Computed values

Compound & Symmetry & Theory & Elastic stiffness constant C33 [GPa] & Elastic stiffness constant C44 [GPa] & VRH Poisson's ratio & Isotropic aggregate VP [km/s] & Transverse elastic wave velocity in the polycrystal [km/s] & Debye temperature (elastic) [K] \\
\hline
Mn5Pt & P-62m & DFT-r2SCAN & 573.3 & 148.4 & 0.312 & 6.462 & 3.377 & 502.6 \\